DFT-PBEsol predicts that the (001) surface of ZrTi4N5 (Immm) (15.2 Å film) has a ⟨dNN⟩ of 2.063 Å, a height difference between the highest and lowest nuclei in the film of 13.60 Å and a minimum nearest-neighbour distance of 1.969 Å. r2SCAN+D3(BJ) predicts that a sheet of 1T-TaS2 (P-3m1) (4 layers) has a ⟨dNN⟩ of 2.466 Å, a geometric thickness (center to center of the outermost atoms) of 20.84 Å and a mean interlayer d-spacing of 5.933 Å. DFT-PBEsol predicts that the (110) surface of MnV (Pm-3m, no. 221) (thickness t = 6.0 Å) (remark: doubtful) has a ⟨dNN⟩ of 2.409 Å, a height difference between the highest and lowest nuclei in the film of 3.990 Å and a minimum nearest-neighbour distance of 2.371 Å. DFT-PBEsol gives the (11-20) surface of NiAs-type iron telluride (thickness t = 6.0 Å) a ⟨dNN⟩ of 2.509 Å, a height difference between the highest and lowest nuclei in the film of 4.149 Å and a minimum nearest-neighbour distance of 2.482 Å. DFT (LDA) gives the (11-20) surface of BLiSe2 (P3m1, no. 156) (thickness t = 8.8 Å) a ⟨dNN⟩ of 2.085 Å, a height difference between the highest and lowest nuclei in the film of 8.924 Å and a minimum nearest-neighbour distance of 1.874 Å. rev-vdW-DF2 predicts that a two-dimensional structure of Cl6PbTi (R3, no. 146) (1 monolayer) has a ⟨dNN⟩ of 2.419 Å, a geometric thickness (center to center of the outermost atoms) of 2.763 Å and an a-axis length of 6.800 Å. DFT-PBEsol predicts that the (11-20) surface of CHfTi (R3m, no. 160) (thickness t = 4.7 Å) has a ⟨dNN⟩ of 2.079 Å, a height difference between the highest and lowest nuclei in the film of 3.150 Å and a minimum nearest-neighbour distance of 2.007 Å. PBE+D3(BJ) gives a two-dimensional structure of Ge5P6Si (Cm, no. 8) (1 monolayer) a ⟨dNN⟩ of 2.334 Å, a geometric thickness (center to center of the outermost atoms) of 4.888 Å, an a-axis length of 3.608 Å and a unit-cell parameter b of 21.10 Å.